DFT (PBEsol) run on TiVZn4(110) surface (P4/mmm), d_slab = 5.8 Å finished: mean distance to the nearest neighbour = 2.552 Å, distance between the film's outermost nuclei = 4.042 Å, shortest distance between two atoms = 2.376 Å